Q: What does PBE give for the CuPt(11-20) surface (P-6m2, No. 187) (6.8-Å-thick slab)?
A: The density of states within about 0.2 eV of the Fermi energy is 0.777 states/eV per atom.

Q: What does PBE+D3(BJ) give for ordered Sn0.5Ge0.5O2 (P-42_1m, No. 113)?
A: The calculated direct band gap is 0.726 eV.

Task: estimate the PBE+D3(BJ) result for CdCs2ClF3 (Immm, No. 71).
Answer: calculated band gap E_g 3.70 eV

Task: estimate the PBE+D4 result for CaMgH4 (P21/m) (remark: doubtful: it includes the strain energy of another functional's geometry).
Answer: heat of formation -0.42 eV atom⁻¹

Q: What does LDA give for Sn3Ge3Se2STe3 (Cm, No. 8) (remark: doubtful: the gap is so narrow that the bands may be inverted)?
A: The directional harmonic mean hole mass ⟨1/m_h*⟩⁻¹ is 0.116 m0.

Q: What does PBE+D3(BJ) give for Ga3InSe2S2 (P3m1, No. 156)?
A: The lattice constant a is 3.753 angstrom and the lattice constant c is 15.91 angstrom.

Q: What does PBEsol give for the (110) surface of inverse Heusler Mn2RuSi (F-43m) (8.1 Å film) (remark: doubtful)?
A: The average distance from each atom to its closest neighbor is 2.438 angstrom, the slab thickness d between the centres of the outermost atoms is 6.236 angstrom and the shortest nearest-neighbor distance is 2.392 angstrom.

Task: estimate the PBE result for the point defect Ta(Ti) in ordered Hf0.5Ti0.5Si2 (P2/c, No. 13) (1 out of 4).
Answer: density of states within about 0.4 eV of the Fermi energy 0.290 states/eV per atom

Q: What does PBE+rVV10L give for a film, in (100) orientation, of ordered NiGe0.5Si0.5 (about 9 Å thick, with palladium in place of the outermost germanium)?
A: The electron work function is 4.86 eV.

Q: What does PBE give for the point defect Ge(Al) (next to 6 Al and 6 Zn) in Al5Zn2 (C2/m, No. 12) (x_Ge = 4%)?
A: The lattice constant a is 9.619 angstrom, the lattice constant b is 2.864 angstrom, the lattice constant c is 8.348 angstrom, the doped-site bond distance d_avg, averaged over the 12 nearest neighbours is 2.879 angstrom and the ΔV/V (per-atom volumes) is 0.588 %.

Task: estimate the MACE-MPA-0 (machine-learned potential) result for Ba4Ge2Se4TeS3 (Pm, No. 6).
Answer: heat of formation -1.36 eV atom⁻¹

Task: estimate the AM05 result for the R8 Si(11-20) surface (H-capped slab of thickness 7.1 Å).
Answer: IP 4.75 eV

Q: What does PBE+D3 give for LiC6 (Cmmm, No. 65)?
A: The density of states within about 0.4 eV of the Fermi energy is 0.163 states/eV per atom.

Task: estimate the r2SCAN result for the point defect S(Sn)^{0} in a sheet of SnS2 (supercell of 36 atoms).
Answer: IP 6.88 eV

Task: estimate the rev-vdW-DF2 result for the point defect Zn(Tl) in TlSbO2 (P4mm, No. 99) (ε_biaxial = -2.25%, strain plane (001) in the ordered-cell basis, Zn doping level 12.5%).
Answer: net spin magnetization integrated over the cell 0.999 μB and highest spin magnetic moment among all atomic sites 0.155 μB

Task: estimate the PBE result for a film, in (001) orientation, of Co (about 12 Å thick, with copper in place of the outermost cobalt).
Answer: average distance from each atom to its closest neighbor 2.483 angstrom, z_max − z_min of the atomic positions 10.69 angstrom and separation between a replacement atom and the closest atom in the rest of the thin film 2.538 angstrom

Q: What does r2SCAN give for the Zn2BeS2Te(010) surface (Imm2, No. 44) (5.9-Å-thick slab)?
A: The average distance from each atom to its closest neighbor is 2.275 angstrom, the slab thickness d between the centres of the outermost atoms is 4.401 angstrom and the shortest nearest-neighbor distance is 2.129 angstrom.

Task: estimate the PBE result for the point defect Vac(C)^{0} (next to 1 Al and 3 V) in VAlC2 (P3m1, No. 156) (supercell of 32 atoms).
Answer: density of states within about 0.4 eV of the Fermi energy 0.280 states/eV per atom

Task: estimate the PBEsol result for the B2PSb(11-20) surface (P3m1, No. 156) (5.2-Å-thick slab) (remark: doubtful: it includes the strain energy of another functional's geometry).
Answer: surface energy γ 1.14 J/m2

Task: estimate the LDA result for the ordered Ta0.5Nb0.5B(010) surface (Amm2, No. 38) (9.8-Å-thick slab).
Answer: density of states within about 0.2 eV of the Fermi energy 0.508 states/eV per atom

Q: What does PBEsol give for the point defect V(Se)^{0} (next to 3 Nb) in MoNbSe4 (P-6m2, No. 187) (24-atom simulation cell, with respect to the elemental phases) (remark: doubtful: it includes the strain energy of another functional's geometry)?
A: The ΔE_f is 2.58 eV.

Task: estimate the r2SCAN result for the SnPb2Se3(11-20) surface (P-3m1, No. 164) (8.6-Å-thick slab).
Answer: surface energy γ 0.25 J/m2

Q: What does PBE+D3 give for Na5Cl3Br2 (C2/m)?
A: The calculated band gap E_g is 4.63 eV.

Q: What does PBEsol give for NiCoSi4 (P4/mmm, No. 123)?
A: The density of states within about 0.4 eV of the Fermi energy is 0.194 states/eV per atom.

Q: What does PBE give for an ultrathin sheet of ordered CoI0.5Cl1.5?
A: The density of states within about 0.4 eV of the Fermi energy is 0.696 states/eV per atom, the spin polarisation in the vicinity of the Fermi level is -75.85 %, the highest spin magnetic moment among all atomic sites is 2.414 μB and the mixing energy relative to isostructural CoCl2 and CoI2 sheets is 23.62 meV/atom.

Task: estimate the PBE+rVV10L result for TeSe5 (P1).
Answer: calculated largest spacing between adjacent energy levels near the Fermi level 0.697 eV and calculated energy of the lowest unoccupied state relative to the highest occupied state 0.697 eV

Task: estimate the LDA result for an ultrathin sheet of NbTaSe2Te2 (Cm, No. 8) (layer count 1) (remark: doubtful: it includes the strain energy of another functional's geometry).
Answer: heat of formation -0.57 eV atom⁻¹

Task: estimate the PBE result for the point defect W(Ti) (site 4 of 4) in Nb2Ti4C3N3 (Pm, No. 6) (x_W = 25%).
Answer: density of states within about 0.4 eV of the Fermi energy 0.368 states/eV per atom

Task: estimate the LDA result for the (110) surface of orthorhombic tridymite (SiO2) (C2221) (13.2 Å film).
Answer: E_vac − E_CBM 4.83 eV
Experiment gives SiO2 (phase not stated) an electron affinity of 0.9 eV.

Q: What does PBE+D4 give for Cu2AuAsSeS3 (Cm, No. 8)?
A: The mean atomic volume is 20.2 Å3/atom.

Task: estimate the PBEsol result for the (100) surface of CaNiZnP2 (I-4m2) (7.7 Å film).
Answer: average distance from each atom to its closest neighbor 2.388 angstrom, slab thickness d between the centres of the outermost atoms 6.415 angstrom and shortest nearest-neighbor distance 2.218 angstrom

Q: What does LDA give for the Ru2WTi(110) surface (P4/mmm, No. 123) (8.4-Å-thick slab)?
A: The density of states within about 0.2 eV of the Fermi energy is 0.910 states/eV per atom.